formula	symmetry	case	functional	remark	result
Ti₃AuN	Pm-3m	+1% biaxial strain in the (001) plane	GGA-PBEsol	-	mean density of states in a window of roughly ±0.2 eV centred on EF 0.955 states/eV per atom; spin polarization around the Fermi energy 22.66 %; largest on-site spin moment 0.162 μB; E_strain 2.570 meV per atom; average in-plane stress (tensile positive) 3.328 GPa
Hg₃Pb₂Se₅	R3m	-	SevenNet-0 (machine-learned potential)	without LO-TO splitting	highest optical phonon frequency at Γ 156 cm-1
Zr₂MoTiSi₄	Pm	-	r²SCAN	-	average volume per atom 16.0 Å³/atom
VRh	Pmma	-	HSE	without LO-TO splitting	highest optical phonon frequency at Γ 268 cm-1
IrN2	P21/c	+0.75% uniaxial strain along [100]	GGA-PBEsol	-	wavenumber of the lowest-lying optical phonon at the Brillouin zone centre (negative if imaginary) 175.4 cm-1
SrCaLa₄In₂N₂	I4/mmm	-	HISS	-	B0 66 GPa
BeCu₂Br₄	I-42m	-	TM	-	ΔEf -0.63 eV atom⁻¹
CaZr₂Ir₂	I4/mmm	-	HISS	without LO-TO splitting	highest optical phonon frequency at Γ 243 cm-1